Computed values

formula & system & method & remark & result \\
\hline
amorphous oxide with a metal composition of In:Ga:Zn = 5:1:3 & O atom (of a hydroxyl; neighbours Ga at 1.87 Å (which has 4 O), In at 2.18 Å (5 O); H at 0.990 Å; 0.99 Å from the defect) at interstitial H (charge +1; as a hydroxyl; nearest metals In at 2.5 Å, Ga at 2.5 Å, Zn at 2.9 Å, In at 2.9 Å and In at 3.1 Å) & LAK ΔSCF on r2SCAN geometries & a learned potential made the glass; includes a lasting rearrangement of the glass; without the cell's charged background, about 0.2 eV higher per unit of positive charge & core-level O 1s binding-energy shift (relative to its element's mean in the defect-free film) 1.85 eV \\
amorphous In-Ga-O with In:Ga = 3:1 & O atom (neighbours In at 2.03 Å (which has 6 O), In at 2.09 Å (5 O), In at 2.16 Å (6 O)), sample 7, generated by quenching, no defect introduced & LAK ΔSCF on r2SCAN geometries & not checked against measurements; a learned potential made the glass & core-level O 1s binding-energy shift (relative to its element's mean in the defect-free film) -0.08 eV \\
SiO₂ on (110) silicon & O atom (bonded to 2 Si at 1.61 to 1.62 Å with an angle of 165°; 2.4 Å from the defect's centre; 3.0 Å into the amorphous SiO2 from the interface) at an O vacancy (charge 0; 0.9 Å into the amorphous SiO2 from the interface) in a stack & HSE06 ΔSCF & atoms' shifts narrowly missed their lab check; one small model of the interface & core-level O 1s binding-energy shift (relative to the same atom without the defect) -0.27 eV \\
amorphous Ga-Zn oxide (Ga:Zn = 5:1) & O atom (neighbours Ga at 1.87 Å (which has 4 O), Ga at 1.90 Å (5 O), Ga at 1.92 Å (4 O); 2.57 Å from the defect) at interstitial H (charge -1; as H on metal; nearest metals Ga at 1.7 Å, Zn at 1.7 Å, Ga at 3.0 Å, Ga at 3.1 Å and Ga at 3.2 Å) & LAK ΔSCF on r2SCAN geometries & not checked against measurements; a learned potential made the glass; usually not the lowest form at this charge; includes a lasting rearrangement of the glass; without the cell's charged background, about 0.2 eV higher per unit of positive charge & core-level O 1s binding-energy shift (relative to its element's mean in the defect-free film) -0.06 eV \\
amorphous-phase Ga₂O₃ & O atom (of a hydroxyl; neighbours Ga at 1.88 Å (which has 4 O), Ga at 1.93 Å (5 O); H at 0.979 Å; 0.98 Å from the defect) at an O vacancy holding two H (charge +2; as one H on metal and a hydroxyl; the missing O was bonded to 3 Ga; nearest metals Ga at 1.9 Å, Ga at 2.3 Å, Ga at 2.5 Å, Ga at 2.7 Å and Ga at 2.9 Å) & r2SCAN ΔSCF & a learned potential made the glass; without the cell's charged background, about 0.2 eV higher per unit of positive charge & core-level O 1s binding-energy shift (relative to its element's mean in the defect-free film) 1.87 eV \\
amorphous In-Ga-Zn oxide (In:Ga:Zn = 3:2:1) & O atom (of a hydroxyl; neighbours Ga at 1.99 Å (which has 5 O), Ga at 2.04 Å (6 O); H at 0.984 Å; 0.98 Å from the defect) at interstitial H (charge -1; as a hydroxyl; nearest metals Zn at 2.4 Å, Ga at 2.4 Å, Ga at 2.5 Å, Ga at 2.7 Å and In at 2.9 Å) & r2SCAN ΔSCF & a learned potential made the glass; metals trap two of the electrons, and in HSE06 such forms are almost never as stable as charge +1; includes a lasting rearrangement of the glass; without the cell's charged background, about 0.2 eV higher per unit of positive charge & core-level O 1s binding-energy shift (relative to its element's mean in the defect-free film) 0.42 eV \\
amorphous InGaZnO₄ generated with a cooling rate of 3 K/ps & O atom (of those within 4 Å) whose 1s level changes most at an O vacancy holding one H (charge -1; with two electrons trapped on metals) & HSE06 ΔSCF on r2SCAN geometries & not checked against measurements; a learned potential made the glass; without the cell's charged background, about 0.2 eV higher per unit of positive charge; some sites may ionize in a larger cell; some sites include a lasting rearrangement of the glass; most sites are probably less stable than at charge +1 & core-level O 1s binding-energy shift (relative to its element's mean in the defect-free film, mean over 29 sites) -0.41 eV; core-level O 1s binding-energy shift (relative to its element's mean in the defect-free film, lowest of 29 sites) -1.24 eV; core-level O 1s binding-energy shift (relative to its element's mean in the defect-free film, highest of 29 sites) 0.41 eV; core-level O 1s binding-energy shift (relative to its element's mean in the defect-free film, mean over the 3 sites where it's bonded to 2 Ga and 1 Zn) -0.30 eV; core-level O 1s binding-energy shift (relative to its element's mean in the defect-free film, mean over the 3 sites where it's bonded to 1 Ga and 2 Zn) -0.62 eV; core-level O 1s binding-energy shift (relative to its element's mean in the defect-free film, mean over the 4 sites where it's bonded to 1 In and 2 Ga) -0.36 eV \\
amorphous In-Zn-O with In:Zn = 1:3 & O atom (neighbours Zn at 1.91 Å (which has 3 O), Zn at 1.97 Å (4 O), Zn at 2.02 Å (4 O), Zn at 2.03 Å (4 O); 2.91 Å from the defect) at an O vacancy holding one H (charge +1; as H on metal; the missing O was bonded to 1 In and 3 Zn; nearest metals Zn at 1.8 Å, Zn at 2.0 Å, In at 2.4 Å, Zn at 2.5 Å and Zn at 3.0 Å) & HSE06 ΔSCF on r2SCAN geometries & not checked against measurements; a learned potential made the glass; without the cell's charged background, about 0.2 eV higher per unit of positive charge & core-level O 1s binding-energy shift (relative to its element's mean in the defect-free film) 0.28 eV \\
amorphous HfO2 on amorphous In2O3 & O atom (bonded to 1 H at 0.97 Å and 2 In at 2.11 to 2.20 Å; bonded to the added H; 3.0 Å into the amorphous In2O3 from the interface) at an In vacancy with added 3 H (charge 0; 3.4 Å into the amorphous In2O3 from the interface) in a stack & PBEsol ΔSCF on HSE06 geometries & atoms' shifts narrowly missed their lab check; one small model of the interface; includes a wider rearrangement of the stack & core-level O 1s binding-energy shift (relative to the same atom without the defect) 1.76 eV; initial-state part of the O 1s shift (relative to the same atom without the defect) 0.87 eV; final-state (screening) part of the O 1s shift (relative to the same atom without the defect) 0.89 eV \\
a-ZrO₂/a-SiO₂ stack & O atom (bonded to 2 Si at 1.62 to 1.63 Å and 1 Zr at 2.73 Å; 3.8 Å from the defect's centre; 0.7 Å into the amorphous SiO2 from the interface) at interstitial H (charge -1; 0.4 Å into the amorphous SiO2 from the interface) in a stack & PBEsol ΔSCF on HSE06 geometries & atoms' shifts narrowly missed their lab check; one small model of the interface; includes a wider rearrangement of the stack; includes this model's interface dipole & core-level O 1s binding-energy shift (relative to the mean line inside the amorphous ZrO2 without the defect) 1.53 eV; initial-state part of the O 1s shift (relative to the mean line inside the amorphous ZrO2 without the defect) 0.08 eV; final-state (screening) part of the O 1s shift (relative to the mean line inside the amorphous ZrO2 without the defect) 1.45 eV \\
amorphous In-Zn-O with In:Zn = 2:1 & O atom (neighbours Zn at 2.02 Å (which has 3 O), In at 2.16 Å (5 O), In at 2.20 Å (6 O), In at 2.24 Å (6 O); 3.2 Å from the defect) at interstitial H (charge -1; as H on metal; nearest metals Zn at 1.6 Å, Zn at 1.7 Å, In at 2.9 Å, In at 3.3 Å and Zn at 3.6 Å) & r2SCAN ΔSCF & not checked against measurements; a learned potential made the glass; usually not the lowest form at this charge; includes a lasting rearrangement of the glass; without the cell's charged background, about 0.2 eV higher per unit of positive charge & core-level O 1s binding-energy shift (relative to its element's mean in the defect-free film) 0.28 eV \\
a-HfO₂/a-InGaZnO₄ stack & O atom (bonded to 1 H at 0.97 Å and 2 Hf at 2.09 to 2.22 Å; bonded to the added H; 6.0 Å into the amorphous HfO2 from the interface) at an O vacancy with added 2 H (charge +4; 5.3 Å into the amorphous HfO2 from the interface) in a stack & r2SCAN ΔSCF on HSE06 geometries & atoms' shifts narrowly missed their lab check; one small model of the interface; includes a wider rearrangement of the stack; the passivant doesn't stay bonded at the defect & core-level O 1s binding-energy shift (relative to the same atom without the defect) 2.31 eV \\
a-Al₂O₃/a-InGaZn₄O₇ stack & O atom (bonded to 1 N at 1.54 Å and 2 Al at 1.77 to 1.84 Å; bonded to the added N; 5.1 Å into the amorphous Al2O3 from the interface) at an O vacancy with added N (charge +1; 5.3 Å into the amorphous Al2O3 from the interface) in a stack & PBEsol ΔSCF on HSE06 geometries & atoms' shifts narrowly missed their lab check; one small model of the interface; a final state kept from drawing electrons into an empty level & core-level O 1s binding-energy shift (relative to the same atom without the defect) 2.19 eV; initial-state part of the O 1s shift (relative to the same atom without the defect) 2.52 eV; final-state (screening) part of the O 1s shift (relative to the same atom without the defect) -0.33 eV \\
beta-Si₃N₄ (0001) (clean surface) & O atom (bonded to H and C, and to Si of the surface; donating an H bond to O) of intact adsorbed hexafluoroacetylacetone (enol), surface coverage 0.67 nm⁻² & PBEsol ΔSCF on r2SCAN+rVV10 geometries & not checked against measurements; the surface is metastable, as it has a lower form; at best metastable, as a reacted form is lower & core-level O 1s binding-energy shift (relative to O bonded to H and C in gaseous Hhfac) -0.40 eV \\
amorphous In-Ga-O with In:Ga = 1:2 & O atom (of a hydroxyl; neighbours Ga at 2.06 Å (which has 6 O), Ga at 2.08 Å (4 O), In at 2.23 Å (6 O); H at 1.034 Å; 1.03 Å from the defect) at interstitial H (charge -1; as a hydroxyl; nearest metals In at 2.5 Å, In at 2.5 Å, Ga at 2.5 Å, Ga at 2.6 Å and In at 2.6 Å) & LAK ΔSCF on r2SCAN geometries & a learned potential made the glass; metals trap two of the electrons, and in HSE06 such forms are almost never as stable as charge +1; without the cell's charged background, about 0.2 eV higher per unit of positive charge & core-level O 1s binding-energy shift (relative to its element's mean in the defect-free film) 0.35 eV \\
amorphous SiO₂ with a monoclinic HfO₂(001) overlayer & O atom (bonded to 2 Si at 1.62 to 1.65 Å with an angle of 132°; 2.6 Å from the defect's centre; 6.3 Å into the amorphous SiO2 from the interface) at an O vacancy (charge 0; 4.9 Å into the amorphous SiO2 from the interface) in a stack & HSE06 ΔSCF & atoms' shifts narrowly missed their lab check; one small model of the interface; includes this model's interface dipole & core-level O 1s binding-energy shift (relative to the mean line inside the monoclinic HfO2 without the defect) 1.57 eV \\